* Li2AuIn [F-43m]: r2SCAN formation energy -0.5 eV atom⁻¹